Simulation summary

Compound; Space group; Case; Theory; Remark; Result
a-InGaZnO4 at a low density of 5.24 g/cm³; -; "O atom (bonded to 2 In and 1 Ga; 2.53 Å from the defect) at an O vacancy (charge +2; the missing O was bonded to 2 In and 2 Zn; nearest metals In at 2.4 Å, Zn at 2.4 Å, Zn at 2.5 Å, In at 2.7 Å and Ga at 3.4 Å)"; LAK on r²SCAN geometries; "such values missed their lab check; a learned potential made the glass"; nuclear quadrupole coupling constant C_Q of ¹⁷O 3.85 MHz
a 4-atom Cu cluster on Cu(100); -; lowest form found, unreacted with the surface; r²SCAN+rVV10; "this method missed its lab check; a larger cell may hold a lower, longer shape"; "cluster binding energy per atom vs. separated adatoms on the surface (positive = bound) 0.34 eV; E_detach (one atom to an isolated adatom) 0.54 eV; energy per metal atom referenced to the bulk phase of the metal 0.39 eV; binding energy per atom relative to free atoms (positive = bound) 3.75 eV; energy cost of dividing into two surface-bound clusters with 2 and 2 atoms 0.61 eV"
aqueous cleavage of the In-O bond of In(OH)2(H2O)-OSn(OH)3 (a cluster model of an oxide of In, Ga, Zn or Sn, such as IGZO or ITO) by oxalic acid; -; 3 additional explicit water molecules, 1 M etchant, pathway in which the metal first binds the incoming group; B3LYP-D4/C-PCM; "this method missed its lab check; the metal has fewer neighbors than in many solids, so may react far more easily than its film; the metal may hold too few waters; ωB97M-V's barriers on metals are below measured ones; forms with a further bridge, which can be much lower, were left out"; free-energy increase ΔG at 25 °C between the two states identified by ωB97M-V as setting the barrier 53.3 kJ mol⁻¹
clean GaN(10-10) with one Sc atom substituted at the nearest same-type surface site not bonded to the reaction site; -; "reaction NH3(g) → NH2* + H* (dissociative adsorption; NH2 goes to the Ga atom and H to the N atom) at two bonded surface atoms (bare Ga and bare N), 1.32 nm² surface cell"; r²SCAN+rVV10; the adsorbed state is at another site; "ZPE contribution to the surface reaction barrier E_a, referenced to the adsorbed reactant -0.15 eV; zero-point vibrational energy (ZPVE) correction to the adsorption energy of the reactant before it reacts 0.11 eV"
gaseous ScPh3; -; -; PBE0-D3(BJ); -; "shortest center-to-ligand Sc-C distance 2.140 angstrom; upper end of the range of central Sc to ligand C distances 2.191 angstrom; IAO atomic charge at the Sc center 1.30 e; Bader partial charge on the Sc centre 1.91 e"
SiO2/Si(001) (model 2); -; "Si atom (bonded to 3 O at 1.62 to 1.66 Å and 1 Si at 2.53 Å; 1.3 Å from the defect's centre; 2.2 Å into the amorphous SiO2 from the interface) at an O vacancy (charge 0; 2.5 Å into the amorphous SiO2 from the interface) in a stack"; HSE06 ΔSCF; "atoms' shifts narrowly missed their lab check; one small model of the interface; the frozen core made Si's shifts 12% too large in test molecules; includes this model's interface dipole"; Si 2p binding energy shift with respect to the average in the interior of defect-free silicon 3.41 eV
oxygen vacancy near the a-HfO2/a-In2O3 interface; -; 6.5 Å into the amorphous In2O3 from interface 1, total charge +2, reaction: H in the O vacancy + H on a nearby anion → the vacancy + H2; r2SCAN; "one path at one site in one model; the reactants have a lower arrangement; the products have a lower arrangement; not checked against measurements"; energy difference between final and initial states, E_f − E_i 0.41 eV
MoO adsorbed on Mo(110) already carrying 10.7 O adatoms per square nanometre; -; surface cell area 1.12 nm²; optB88-vdW//rev-vdW-DF2; "the same calculation in rev-vdW-DF2 missed its lab check on clean surfaces; the layer rearranges into a higher form than its reference, and a lower one may exist; an adsorbed state may be short-lived; the layer has a lower arrangement that the search missed"; "formation energy referenced to solid Mo and gas-phase H2O and H2 0.64 eV; coverage-induced change in adsorption energy from the clean surface (positive if weaker) 1.04 eV"
cubic Sc2O3; -; B at an interstitial site, chemical potentials referenced to the elemental phases; HSE06; "a lower state may be missing; not checked against measurements"; "defect formation energy at mid-gap -0.45 eV; most stable charge state with the Fermi level at midgap 3 e; charge-state +3 formation energy (E_F at the VB maximum) -9.02 eV; charge-state +1 formation energy (E_F at the VB maximum) -0.37 eV; charge-state 0 formation energy (E_F at the VB maximum) 4.25 eV; charge-state -1 formation energy (E_F at the VB maximum) 9.01 eV"
Ta,N-codoped t-Hf0.5Zr0.5O2 (P42/nmc) with 3.12% Ta on the cation sublattice and 1.56% N on the anion sublattice; -; σ = 0, single SQS configuration, Zr16Hf15TaO63N; HSE06; not checked against measurements; calculated energy gap (counting any defect levels) 5.4 eV
substitutional Si on the Ti site in amorphous Ti47N33O20; -; arithmetic mean over sites; PBEsol on r²SCAN geometries; "not checked against measurements; a learned potential made the glass"; formation energy of the substitutional atom, bulk Si and Ti references 3.03 eV
Al_Si in CoSi(100) (Co/Si-terminated, site depth 4.4 Å); -; -; r²SCAN+rVV10 on rescaled rev-vdW-DF2 geometries; "the same calculation in rev-vdW-DF2 missed its lab check on pure metals; the slab may have a lower magnetic state; the clean slab may be magnetic"; ΔE_sub (Al from Al(s), Si to Si(s)) 0.05 eV
CdI2-type IrTe2; -; crystal structure from r2SCAN; LAK + Boltzmann transport with a constant mean free path; "the same calculation in r2SCAN missed its lab check; without dispersion, so weakly bound layers or chains may lie too far apart; the mean Hall coefficient's sign depends on the scattering that is assumed"; "295 K ordinary Hall coeff. (low field, B along a, − for electrons, + for holes) 1.93 ×10⁻¹⁰ m³/C; 295 K low-field ordinary Hall coefficient (B along c, electrons negative, holes positive) 3.79 ×10⁻¹⁰ m³/C; direction-averaged ordinary low-field Hall coefficient R_H at 295 K (negative for electrons) 2.55 ×10⁻¹⁰ m³/C"
methylated a-SiO2 slab modeling SiOCH, bearing 2.8 Si-CH3 groups and 1.4 OH groups per nm²; -; reaction O-H* + B2H6 → O-BH2* + BH3* + H2 (with further changes of bonds), 1.45 nm² supercell; rev-vdW-DF2//r²SCAN+rVV10; "r2SCAN+rVV10 missed its lab check on barriers; one patch of a glass that a learned potential made; other bonds change too; the slab may have a lower form"; "activation energy from the adsorbed state 1.13 eV; E_TS relative to the separated reactants 0.73 eV"
β-Si3N4(0001) termination carrying 6.0 NH2 + 6.0 NH per nm²; -; "Ti atom (in C9H21O3Ti; bonded to 3 O, and to N of the surface) of the adsorbed product of the step N-H* + Ti(OiPr)4 → N-Ti(OiPr)3* + iPrOH, surface concentration Γ = 0.67 nm⁻²"; r²SCAN ΔSCF on r²SCAN+rVV10 geometries; "not checked against measurements; the product may have lower forms; less sure for a transition metal in a compound"; initial-state part of the Ti 2p3/2 shift (relative to Ti bonded to 4 O in gaseous Ti(OiPr)4) -0.30 eV
As1 Hg1 Pd5; P4/mmm, no. 123; crystal structure from r2SCAN; LAK; -; average Fermi velocity 7.22 ×10⁵ m/s